Simulation summary

With DD-PBE0, we obtain for an interstitial N2 molecule in amorphous Ga-Zn oxide (Ga:Zn = 2:1) (remark: a learned potential made the glass; not checked against measurements; a lower hop is often missed; one hop doesn't show how mobile it is) a standard deviation over sites beside voids of the lowest single-hop barrier (charge 0, N2 moves to another place) of 0.54 eV.
Calculations on interstitial molecular H2 in amorphous In-Ga-Zn-O with In:Ga:Zn of 4:1:1 with r²SCAN (remark: a learned potential made the glass; not checked against measurements) yield a standard deviation over sites beside voids of the lowest single-hop barrier (charge 0, H2 moves to another place) of 0.71 eV.